Computed values

Task: estimate the HSE06 on r2SCAN geometries result for a Ga atom (bonded to 4 O; 3.52 Å from the defect) at an O vacancy holding two H (charge 0; as two H on metals; the missing O was bonded to 2 In and 1 Ga; nearest metals Ga at 1.8 Å, In at 2.1 Å, In at 2.5 Å, Ga at 3.0 Å and Zn at 3.0 Å) in amorphous In-Ga-Zn oxide (In:Ga:Zn = 2:3:1) (remark: such values missed their lab check; a learned potential made the glass).
Answer: quadrupole coupling C_Q of ⁷¹Ga 11.8 MHz

Task: estimate the RPBE on r2SCAN geometries result for substitutional Re on the Ti site in amorphous TiB2 (mean across local environments, one per site) (remark: not checked against measurements; a learned potential made the glass).
Answer: substitution energy (against bulk Re and bulk Ti) 1.20 eV

Task: estimate the rev-vdW-DF2//r2SCAN+rVV10 result for the reaction Hf(OH)3* + F* → Hf vacancy + HfF(OH)3(g) at a top Hf atom (originally bonded to 6 F; already out on the surface, 6.3 Å from its lattice site) on fluorinated monoclinic HfO2(-111), with 18.3 F per nm² (in a rebuilt form of the surface, 1.31 nm² cell) (remark: not checked against measurements; includes a rearrangement of the surface; the surface has many rebuilt forms, and lower ones may exist; the surface is metastable, as it has a lower form).
Answer: desorption energy of the etch product 2.95 eV

Q: What does RPBE ΔSCF on r2SCAN+rVV10 geometries give for a Cl atom (in Cl2MoO; bonded to Mo, and to Ti of the surface; Cl-Mo 2.44 Å, Cl-surface Ti 2.58 Å) of reacted MoOCl4 (split into Cl2Mo (on Si and Ti), O (on Si and Ti) and 2 × Cl (on Ti)) on clean (001) face of TiSi2 in the C54 structure (adsorbed at an areal density of 0.64/nm²) (remark: its lab check passed, but had no case like this; the thin slab distorts; the surface is metastable, as it has a lower form; other products may be lower)?
A: The core-level Cl 2p3/2 binding energy (from the Fermi level, calibrated to one measured line) is 198.34 eV.

Task: estimate the HSE06 on r2SCAN geometries result for an O atom (bonded to 3 Ga; 2.71 Å from the defect) at an O vacancy with one H 2.2 Å away (charge -1; as H on metal; the missing O was bonded to 2 Ga and 1 Zn; the metals nearest to the vacant site are Ga at 1.2 Å, Zn at 1.9 Å, Ga at 2.4 Å, Ga at 2.7 Å and Zn at 3.1 Å) in amorphous GaZnO_x (Ga/Zn = 2/1) (remark: such values missed their lab check; a learned potential made the glass; metals trap two of the electrons).
Answer: quadrupole coupling C_Q of ¹⁷O 6.52 MHz

Q: What does r²SCAN give for (Si, C)-codoped zb-Al0.75Sc0.25N (Si on 8.33% of cation sites, C on 8.33% of anion sites) (zero pressure, one Al32Sc12Si4C4N44 SQS) (remark: not checked against measurements)?
A: The energy relative to the wurtzite phase is 101.8 meV per formula unit.

Q: What does r2SCAN with half a core hole give for an O atom (neighbours Ga at 1.83 Å (which has 4 O), Ga at 1.89 Å (5 O), Ga at 2.14 Å (5 O); 1.59 Å from the defect) at an O vacancy (charge +2; the missing O was bonded to 3 Ga; nearest metals Ga at 1.4 Å, Ga at 2.0 Å, Ga at 2.3 Å, Ga at 2.7 Å and Ga at 3.3 Å) in Ga2O3 with an amorphous structure (broadening = 1 eV, energy calibrated to expt. ZnO peak) (remark: not checked against measurements; a learned potential made the glass)?
A: The peak cross-section of the O K-edge absorption (1st of 2 peaks) is 0.84 Mb and the peak cross-section of the O K-edge absorption (2nd of 2 peaks) is 1.19 Mb.

Task: estimate the HSE result for substitutional magnesium on the aluminum site in rhombohedral perovskite LAO (remark: a lower state may be missing; a further charge may be stable; not checked against measurements).
Answer: lowest stable charge -1 e

Task: estimate the all-electron r2SCAN ΔSCF on r2SCAN+rVV10 geometries result for an I atom (bonded to C) of gaseous trifluoroiodomethane (CF3I) (isolated molecule).
Answer: core-level I 3d5/2 binding-energy shift (relative to I bonded to H in gaseous HI) 0.03 eV

Task: estimate the r2SCAN with a full core hole result for an O atom (neighbours In at 2.09 Å (which has 6 O), In at 2.12 Å (6 O), In at 2.16 Å (6 O)) in amorphous InGaO_x (In/Ga = 2/1) (melt-quench model no. 3, without defects, 1 eV smearing, energy calibration from the experimental ZnO peak position) (remark: not checked against measurements; a learned potential made the glass).
Answer: peak cross-section of the O K-edge absorption (1st of 3 peaks) 1.18 Mb, peak cross-section of the O K-edge absorption (2nd of 3 peaks) 0.69 Mb and peak cross-section of the O K-edge absorption (3rd of 3 peaks) 0.71 Mb

Task: estimate the r2SCAN on HSE06 geometries result for substitutional platinum on the aluminum site in wurtzite aluminum nitride (charge 0, spin 3/2, about C3v symmetry, nucleus: Pt with 4 N at 2.09 to 2.10 Å, part of the defect and with the most spin).
Answer: net spin on the atom (in its Voronoi cell) 1.466 electrons

Q: What does DFT-LDA give for P21/c HfO2 with 3.12% of the cations replaced by Sr and 6.25% by Ta (zero pressure, one Hf29Ta2SrO64 SQS) (remark: not checked against measurements)?
A: The energy relative to the polar Pca21 phase is -43.4 meV per formula unit.

Q: What does HSE06 ΔSCF on r2SCAN geometries give for an In atom (neighbours O at 2.06, 2.18 and 2.18 Å; H at 1.71 Å; nearest metal In at 3.39 Å; 1.71 Å from the defect) at interstitial H (charge -1; as H on metal; nearest metals In at 1.7 Å, In at 2.5 Å, In at 3.1 Å, In at 3.3 Å and In at 3.4 Å) in amorphous In-Zn oxide (In:Zn = 5:1) (remark: not checked against measurements; a learned potential made the glass; usually not the lowest form at this charge; includes a lasting rearrangement of the glass; without the cell's charged background, about 0.2 eV higher per unit of positive charge)?
A: The core-level In 3d binding-energy shift (relative to its element's mean in the defect-free film) is -0.07 eV.

Q: What does LC-ωPBE-D3(BJ)/SMD//B3LYP-D4 give for the aqueous oxidation of the Si-H bond of SiH3-H by H2O2 with NH3 (3 further explicit waters, etchant at 1 mol/L, its parts already together, multistep oxidation) (remark: this method missed its lab check; the change with temperature is unreliable)?
A: The log10 of the Eyring rate per bond in s⁻¹ (80 °C, 1 mol/L of preassociated etchant) is -7.7.

Task: estimate the r2SCAN+rVV10 on rev-vdW-DF2 geometries result for an ordered monolayer of the carboxylic acid C7H5F9O2 (R-COOH → RCOO* + ½ H2, R = 1H,1H,2H,2H-perfluorohexyl) on unfunctionalized TiN(100) (coverage 3.74 molecules nm⁻², 2 per surface cell) (remark: this kind of calculation missed its lab check; such changes were mostly too negative).
Answer: change in work function on coating 2.26 eV

Q: What does RPBE at r2SCAN's lattice give for substitutional yttrium on the hafnium site adjacent to hydrogen in an interstitial position in polar orthorhombic hafnia (Pca21) (charge 0, C1 symmetry, local vibrational mode: the 2nd highest of 2, a bend or wag of H across its bond to O)?
A: The harmonic wavenumber is 934 cm-1.

Task: estimate the r²SCAN result for wurtzite AlN doped with 8.33% Y on the cation sites ((0001) epitaxial film, -3% biaxial strain, alloy modeled by one Al44Y4N48 SQS, polarization reversal of 48 formula units along the lowest path found without constraints) (remark: not checked against measurements).
Answer: switching barrier 71.3 meV per formula unit

Q: What does r²SCAN give for a-In-Ga-Zn-O (In:Ga:Zn = 10:1:1) containing an O_i defect (site-averaged, EF at the CBM, relative to ½O2) (remark: a learned potential made the glass; not checked against measurements, and a related check on crystals missed)?
A: The formation energy (charge -2) is -0.22 eV.

Q: What does r2SCAN molecular dynamics give for the recoil ejection of SO2 from the surface of monolayer of MoS2, then modified (S replaced by 2 O: 5.7 per nm²) (SO2 launched as a whole with 1.678 eV along the outward normal, its S having 2 bonds to surface O and lying 0.71 Å below the outermost atom, 1.40 nm² surface cell, T = 0 K, single trajectory) (remark: may be off, as the trajectory didn't conserve energy well)?
A: The gain in potential energy (at 35.04 fs) is 1.16 eV, the gain in potential energy (at 248.04 fs) is 0.68 eV, the gain in potential energy (at 305.03 fs) is 0.91 eV, the gain in potential energy (at 368.03 fs) is 0.59 eV, the gain in potential energy (at 437.03 fs) is 0.79 eV and the gain in potential energy (at 512.03 fs) is 0.75 eV.

Task: estimate the BEEF-vdW on rescaled rev-vdW-DF2 geometries result for outward diffusion of N at the Si/Ti-terminated Ti5Si3(0001) surface (the most weakly bound atom of an adsorbed layer of 4.2 N atoms/nm² (2 per cell), with the others left on the surface, from its most stable site 2.15 to 4.3 Å deep to that up to 2.15 Å deep) (remark: not checked against measurements).
Answer: overall barrier (without zero-point energy) 3.24 eV

Q: What does optB86b-vdW on r2SCAN geometries give for cadmium diffusion via vacancies in RuTi (Pm-3m) (occupying the Ti lattice site, associated with a missing Ti atom) (remark: not checked against measurements; may not be converged with the cell's size)?
A: The solute-vacancy binding energy (positive if they attract) is -0.33 eV.

Task: estimate the transition-state theory on HSE06-D3(BJ)//r2SCAN+rVV10 result for the reaction SiH2* → SiH* + H* (decomposition of an adsorbed fragment; the group's H moves to a surface Si atom that is two bonds from its site) bridging the two atoms of one dimer (Si and Si) on otherwise uncovered Si0.5Ge0.5(001)-2×1, commensurate with the silicon lattice at −2.0% strain (2.36 nm² slab cell) (remark: r2SCAN+rVV10 missed its lab check on barriers; one random arrangement of the alloy; the path was followed in a higher electronic state).
Answer: log10 of the rate constant of crossing the barrier in s⁻¹ (400 °C) 4.7, log10 of the rate constant of crossing the barrier in s⁻¹ (600 °C) 6.6, log10 of the rate constant of crossing the barrier in s⁻¹ (800 °C) 7.8 and log10 of the rate constant of crossing the barrier in s⁻¹ (1000 °C) 8.6

Task: estimate the r²SCAN result for a Ga atom (neighbours O at 1.87, 1.91 and 1.92 Å; H at 1.55 Å; nearest metal In at 3.01 Å; 1.55 Å from the defect) at an O vacancy with one H 2.3 Å away (charge -1; as H on metal; the missing O was bonded to 1 In and 2 Ga; the metals nearest to the vacant site are Ga at 1.7 Å, In at 1.7 Å, Ga at 2.2 Å, Zn at 3.2 Å and In at 3.2 Å) in non-crystalline In–Ga–Zn oxide with [In]:[Ga]:[Zn] = 2:1:1 (remark: such values missed their lab check; a learned potential made the glass; it may ionize in a larger cell; metals trap two of the electrons, and in HSE06 such forms are almost never as stable as charge +1).
Answer: quadrupole coupling C_Q of ⁷¹Ga -27.7 MHz and field-gradient asymmetry η 0.53

Q: What does DD-PBE0 on HSE06 geometries give for substitutional zirconium on the silicon site adjacent to copper in an interstitial position in α-quartz silicon dioxide (P3221) (charge +2, spin 1/2, about C1 symmetry, nucleus: Zr with 4 O at 1.88 to 2.06 Å, part of the defect, 3.0 Å from the atom with the most spin) (remark: hardly checked against measurements for such a metal; the isotropic part lacks core polarization)?
A: The axial ⁹¹Zr hyperfine coupling b (A∥ = a + 2b) is -0.23 MHz.